Simulation summary

CeRu4B4 (I41/acd)
functional: r2SCAN
interband contribution to ε_2 at 0.5 eV: 19
interband contribution to ε_2 at 0.75 eV: 29
interband contribution to ε_2 at 1 eV: 42
interband contribution to ε_2 at 1.25 eV: 51
interband contribution to ε_2 at 1.5 eV: 42
interband contribution to ε_2 at 2 eV: 31

SrPd3Te (No. 107)
functional: r2SCAN
interband contribution to ε_2 at 0.5 eV: 14
interband contribution to ε_2 at 0.75 eV: 17
interband contribution to ε_2 at 1 eV: 23
interband contribution to ε_2 at 1.25 eV: 24
interband contribution to ε_2 at 1.5 eV: 16
interband contribution to ε_2 at 2 eV: 14

Ti3Al5 (No. 65)
functional: r2SCAN
interband contribution to ε_2 at 0.5 eV: 71
interband contribution to ε_2 at 0.75 eV: 49
interband contribution to ε_2 at 1 eV: 37
interband contribution to ε_2 at 1.25 eV: 30
interband contribution to ε_2 at 1.5 eV: 24
interband contribution to ε_2 at 2 eV: 19

BaPdCuSi2 (I-4m2)
functional: r2SCAN
interband contribution to ε_2 at 3 eV: 9.2
interband contribution to ε_2 at 5 eV: 6.8

β-AuSe
functional: r2SCAN
interband contribution to ε_2 at 3 eV: 9.2
interband contribution to ε_2 at 5 eV: 12

BaMnRuAs2 (No. 119)
functional: r2SCAN
interband contribution to ε_2 at 0.5 eV: 13
interband contribution to ε_2 at 0.75 eV: 15
interband contribution to ε_2 at 1 eV: 16
interband contribution to ε_2 at 1.25 eV: 16
interband contribution to ε_2 at 1.5 eV: 15
interband contribution to ε_2 at 2 eV: 12

Ba2Cu6As3 (P-62m)
functional: r2SCAN
interband contribution to ε_2 at 0.5 eV: 4.1
interband contribution to ε_2 at 0.75 eV: 4.1
interband contribution to ε_2 at 1 eV: 9.9
interband contribution to ε_2 at 1.25 eV: 7.7
interband contribution to ε_2 at 1.5 eV: 10
interband contribution to ε_2 at 2 eV: 15

Hf4NbC5 (No. 87)
functional: r2SCAN
interband contribution to ε_2 at 3 eV: 12
interband contribution to ε_2 at 5 eV: 11